Simulation summary

Q: What does transition-state theory on PBE0-D3(BJ) on r2SCAN+rVV10 geometries give for one triplet O2 molecule in F-doped silicon oxide (SiOF) with 7 at.% F (amorphous Si36F8O68 model) (remark: not checked against measurements; the glass is a bond-switching model; the search can miss sites where the gas takes an electron or reacts; uncertain by an order of magnitude or more; a real film may be far more permeable; in some cells the top is approximate, as no saddle converged)?
A: The decadic logarithm of the gas permeability coefficient in mol/(m s Pa), low-concentration limit, 25 °C, median of 5 model cells is -24.0, the decadic logarithm of the gas permeability coefficient in mol/(m s Pa), low-concentration limit, 200 °C, median of 5 model cells is -20.7, the decadic logarithm of the gas permeability coefficient in mol/(m s Pa), low-concentration limit, 400 °C, median of 5 model cells is -18.9 and the decadic logarithm of the gas permeability coefficient in mol/(m s Pa), low-concentration limit, 900 °C, median of 5 model cells is -17.0.

Q: What does transition-state theory on PBE0-D3(BJ) on r2SCAN+rVV10 geometries give for one CO molecule in methyl-terminated OSG (SiCOH) with Me/Si = 1.0 (Si22C22O33H66 cell) (remark: not checked against measurements; the glass is a bond-switching model; may be too low, as a cell with no path isn't counted; uncertain by an order of magnitude or more; a real film may be far more permeable; in some cells a lower path may be missing, or the top is approximate, as no saddle converged, or what the saddle joins is unconfirmed)?
A: The decadic logarithm of the gas permeability coefficient in mol/(m s Pa), low-concentration limit, 25 °C, median of 4 model cells is -18.3, the decadic logarithm of the gas permeability coefficient in mol/(m s Pa), low-concentration limit, 200 °C, median of 4 model cells is -17.0 and the decadic logarithm of the gas permeability coefficient in mol/(m s Pa), low-concentration limit, 400 °C, median of 4 model cells is -16.3.

Task: estimate the transition-state theory on r2SCAN+rVV10 result for one HF molecule in amorphous SiO2 of low density (at one cell's bottleneck, centred 2.9 Å from the nearest atom of the undisturbed glass, closest contact H to O 2.25 Å) (remark: not checked against measurements; the glass is a bond-switching model; may hold only below about 10^4 Pa; a lower path may be missing; uncertain by an order of magnitude or more; a real film may be far more permeable).
Answer: log₁₀ gas permeability in mol·m/(m²·s·Pa), that cell, dilute limit, 25 °C -9.9

Task: estimate the transition-state theory on r2SCAN+rVV10 result for one CH4 molecule in amorphous SiO2 with one OH group to six Si (modelled as Si36O75H6) (at one cell's bottleneck, in a ring of 10 Si and 10 O atoms, centred 2.37 Å from the nearest atom of the undisturbed glass, closest contact H to O 2.02 Å) (remark: not checked against measurements; the glass is a bond-switching model; uncertain by an order of magnitude or more; a real film may be far more permeable).
Answer: log₁₀ gas permeability in mol·m/(m²·s·Pa), that cell, dilute limit, 25 °C -29.5, log₁₀ gas permeability in mol·m/(m²·s·Pa), that cell, dilute limit, 200 °C -24.1 and log₁₀ gas permeability in mol·m/(m²·s·Pa), that cell, dilute limit, 400 °C -21.3